DFT results

PET-MAD-S 1.6 (machine-learned potential) predicts that intermetallic Sr2PdPt in R3m, rhombohedral has a bulk modulus of 31 GPa.